We ran mBJ on GeSi2O6 (C2) (+1% biaxial strain in the (001) plane, other dimensions held) (remark: doubtful) and found that its hole effective mass (harmonic mean over directions) is 4.044 mₑ.

We ran GGA-PBE on NbLaMg₂O₆ (C2/m) (remark: doubtful) and found that its hole effective mass (harmonic mean over directions) is 1.849 mₑ.

We ran GGA-PBE on HgBaSe₂ (R3̄m) and found that its hole effective mass (harmonic mean over directions) is 0.758 mₑ, its Voigt–Reuss–Hill shear modulus is 3.04 GPa, its modulus of elasticity (Hill average) is 8.69 GPa, its elastic constant C11 is 22.29 GPa and its elastic constant C12 is 16.09 GPa.

We ran GGA-PBE on zinc blende SiGe (under biaxial strain of +1.5% in the (001) plane, other dimensions fixed) and found that its hole effective mass (harmonic mean over directions) is 0.109 mₑ, its energy relative to the unstrained structure is 5.292 meV atom⁻¹ and its mean in-plane normal stress in the tension-positive convention is 2.478 GPa.

When In2Ga3AlN6 (Pm) is calculated with PBE+D3, the hole effective mass (harmonic mean over directions) is 0.282 mₑ.

We ran r2SCAN+D4 on Ag3AsSe3 (R3c) and found that its hole effective mass (harmonic mean over directions) is 0.512 mₑ.

When Ga₃ScO₆ (Cm) (+3% biaxial strain parallel to (001)) is calculated with GGA-PBEsol (remark: doubtful), the hole effective mass (harmonic mean over directions) is 2.538 mₑ.

When InGaAl2O6 (R3) (-2.4% biaxial strain in the (0001) plane) is calculated with PBE+D3(BJ) (remark: doubtful), the hole effective mass (harmonic mean over directions) is 2.744 mₑ.

When Ti₂SiGeN₄O₂ (P1) (-1% biaxial strain parallel to (001)) is calculated with GGA-PBE, the hole effective mass (harmonic mean over directions) is 1.689 mₑ.

When Ti₃ZrO₈ (Immm) (under biaxial strain of +2% in the (001) plane, other dimensions fixed) is calculated with GFN1-xTB (tight binding), the hole effective mass (harmonic mean over directions) is 0.883 mₑ, the energy relative to the unstrained structure is 9.321 meV atom⁻¹ and the mean in-plane normal stress in the tension-positive convention is 7.248 GPa.

When PbGeCl₂I₂ (R3̄m) is calculated with rev-vdW-DF2, the hole effective mass (harmonic mean over directions) is 1.533 mₑ.

In experiments on GaAs (F-43m), the hole mass is 0.45 m_e (valence band mass). We ran WC on zinc blende gallium(III) arsenide and found that its hole effective mass (harmonic mean over directions) is 0.057 mₑ.

When Sc2AlGaO6 (Cm) (-2.4% biaxial strain in the (010) plane) is calculated with GGA-PBE (remark: doubtful), the hole effective mass (harmonic mean over directions) is 1.612 mₑ.

When ZrHf₃S₃Se₅ (P3m1) (+3.6% biaxial strain parallel to (0001)) is calculated with PBE+D3(BJ), the hole effective mass (harmonic mean over directions) is 0.659 mₑ, the energy relative to the unstrained structure is 26.04 meV atom⁻¹ and the mean in-plane normal stress in the tension-positive convention is 4.742 GPa.

We ran GGA-PBE on SnCSi₂O₈ (C2) (remark: doubtful) and found that its hole effective mass (harmonic mean over directions) is 3.634 mₑ.

When In₄SeS₃ (P3̄m1) is calculated with PBE+D3(BJ), the hole effective mass (harmonic mean over directions) is 0.225 mₑ.

We ran BLYP on SiGe₅N₈ (Pm) (remark: doubtful) and found that its hole effective mass (harmonic mean over directions) is 6.007 mₑ.

When TiGe3O8 (C2/m) (on the lattice of SnGe3O8) is calculated with optB86b-vdW+U, the hole effective mass (harmonic mean over directions) is 1.557 mₑ.

We ran DFT-LDA on Al₂Ga₂P₃As (Pm) (under biaxial strain of +3.6% in the (100) plane, other dimensions fixed) and found that its hole effective mass (harmonic mean over directions) is 0.198 mₑ.

When Al₃Ga₃InSb₇ (Cm) is calculated with GGA-PBEsol, the hole effective mass (harmonic mean over directions) is 0.080 mₑ.

Measurements on unstrained SiC (6H, P63mc) find a hole mass of 1 m_e. When moissanite-6H (silicon carbide) (+2.4% biaxial strain parallel to (112̄0)) is calculated with GFN1-xTB (tight binding), the hole effective mass (harmonic mean over directions) is 1.001 mₑ.

When germanium oxide (Cc) (+0.75% biaxial strain parallel to (001)) is calculated with DFT-LDA (remark: doubtful), the hole effective mass (harmonic mean over directions) is 5.001 mₑ.

We ran r2SCAN+D3(BJ) on arsenic(III) iodide (R3̄) (ε_[11̄00] = -0.8%, uniaxial) (remark: doubtful) and found that its hole effective mass (harmonic mean over directions) is 1.262 mₑ.

We ran GGA-PBE on WGeO4 (Pnna) (-1% biaxial strain in the (010) plane) (remark: doubtful) and found that its hole effective mass (harmonic mean over directions) is 2.964 mₑ.